First-principles data

Sc5AlN6 [R3] | HSEsol | theoretical E_g^dir: 2.946 eV
luzonite-type In0.75Ga0.25As [P-43m] | DFT-PBEsol | atomic volume: 26.8 A^3/atom
ordered Ge0.25Si0.75 [Pm], biaxial ε_∥ = -3%, (001) plane | GFN1-xTB (tight binding) | atomic volume: 21.6 A^3/atom
In6PNAs4 [Pmm2], +1.2% biaxial strain in the (001) plane | DFT-PBEsol | distance from As to its farthest first-shell neighbor: 2.679 Å | perpendicular strain ε_⊥ along the (001) normal: -1.466 %
TaWMo2S8 [P-6m2] | PBE+D3(BJ) | lattice parameter along the a axis: 3.189 Å | lattice parameter c: 24.06 Å | mass density: 6.372 g/cm³ | mean nearest-neighbor separation: 2.418 Å
CoCdO3 [Pnma] | LAK (remark: doubtful: it includes the strain energy of another functional's geometry) | ΔE relative to C2/c: 26.26 meV per atom
GeZn2O3 [Cm] | SevenNet-0 (machine-learned potential) (remark: without LO-TO splitting) | highest Γ-point phonon frequency: 593 cm⁻¹
ordered Hf0.5Ti0.5I4 [P2] | GW (G0W0@PBE) | theoretical E_g^dir: 2.658 eV